α-cristobalite germanium dioxide (001) surface (No. 92), 5.5 Å film by GGA-PBE -> mean distance to the nearest neighbour 1.714 Å, distance between the film's outermost nuclei 5.244 Å, shortest distance between two atoms 1.640 Å
MnP (manganese phosphide) (No. 62), (100)-oriented surface, 5.1 Å film by GGA-PBEsol -> mean distance to the nearest neighbour 2.271 Å, distance between the film's outermost nuclei 4.444 Å, shortest distance between two atoms 2.257 Å
anatase titanium dioxide (110) surface, 4.0 Å film by GGA-PBE -> mean distance to the nearest neighbour 1.836 Å, distance between the film's outermost nuclei 2.822 Å, shortest distance between two atoms 1.795 Å
In2GaN2As (P3m1), (11-20) surface, 5.4 Å film by GGA-PBEsol -> mean distance to the nearest neighbour 2.102 Å, distance between the film's outermost nuclei 4.912 Å, shortest distance between two atoms 1.860 Å
LiScTe₄ (001) surface (No. 14), 7.0 Å film by GGA-PBEsol -> mean distance to the nearest neighbour 2.809 Å, distance between the film's outermost nuclei 4.434 Å, shortest distance between two atoms 2.728 Å
beta-antimony tetroxide (001) surface (No. 15), 3.9 Å film by GGA-PBEsol -> mean distance to the nearest neighbour 1.942 Å, distance between the film's outermost nuclei 2.438 Å, shortest distance between two atoms 1.899 Å
Co₃Se₄ (tricobalt tetraselenide) (No. 12), (001)-oriented surface, 10.6 Å film by GGA-PBEsol -> mean distance to the nearest neighbour 2.270 Å, distance between the film's outermost nuclei 9.826 Å, shortest distance between two atoms 2.216 Å
Li3AuS2 (Ibam), (010) surface, 16.9 Å film by GGA-PBEsol -> mean distance to the nearest neighbour 2.391 Å, distance between the film's outermost nuclei 15.56 Å, shortest distance between two atoms 2.324 Å
KCu3S2 (C2/m), (100) surface, 19.8 Å film by GGA-PBEsol -> mean distance to the nearest neighbour 2.374 Å, distance between the film's outermost nuclei 19.30 Å, shortest distance between two atoms 2.102 Å
C₂TaTi (101̄0) surface (No. 166), 5.4 Å film by GGA-PBEsol -> mean distance to the nearest neighbour 2.013 Å, distance between the film's outermost nuclei 4.211 Å, shortest distance between two atoms 2.001 Å
Co₂GeLaSi (100) surface (No. 107), 4.0 Å film by GGA-PBE -> mean distance to the nearest neighbour 2.373 Å, distance between the film's outermost nuclei 2.998 Å, shortest distance between two atoms 2.274 Å
CoGePtSi (010) surface (No. 26), 12.1 Å film by GGA-PBEsol -> mean distance to the nearest neighbour 2.309 Å, distance between the film's outermost nuclei 10.61 Å, shortest distance between two atoms 2.261 Å